Calculations on the reaction Si-N + H2 → Si-H + H-N of one molecule with one Si-N bond in amorphous phase of Si4O5N2 (at one 1.71 Å bond picked as typical, with the attacked Si bonded to 1 O and 3 N, and the leaving N to 3 Si at angles of 113° and 119° to the bond) with r2SCAN+rVV10 (remark: a learned potential made the glass; the attacked bond doesn't fully break) yield a zero-point energy correction to the transition-state energy relative to the free gas and the empty glass of 0.13 eV and a ZPE-corrected minus uncorrected reaction energy (both measured from the free gas and the empty glass) of 0.29 eV.